Within r²SCAN ΔSCF on r²SCAN+rVV10 geometries, a surface Co atom (bonded to 4 Si, and to N of the adsorbate; 0.7 Å above the adsorbate-free surface's top heavy atom) beside reacted N2O (split into N2 (on Co) and O (on Si)) on clean Si-Co-Si trilayer-terminated CoSi2(111) (adsorbate coverage of 0.91 per nm²) (remark: its lab check passed, but had no case like this; other products may be lower) is found to have an E_B(Co 2p3/2) − E_B(substrate Co 2p3/2) of -0.34 eV, an initial-state Co 2p3/2 chemical shift referenced to the substrate signal of -0.02 eV and a screening component of the substrate-referenced cobalt 2p3/2 binding-energy shift of -0.32 eV.
A Co atom (in C10H8Co; bonded to 10 C, and to Co of the surface) of reacted CoCp2 (split into C10H8Co (on Co) and 2 × H (on Co)) on bare Co(0001) (coverage 1.19 per nm²) was studied in r²SCAN ΔSCF on r²SCAN+rVV10 geometries (remark: its lab check passed, but had no case like this; other products may be lower; less sure for a transition metal in a compound), where its E_B(Co 2p3/2) − E_B(substrate Co 2p3/2) equals 1.01 eV, its initial-state Co 2p3/2 chemical shift referenced to the substrate signal equals 0.53 eV and its screening component of the substrate-referenced cobalt 2p3/2 binding-energy shift equals 0.48 eV.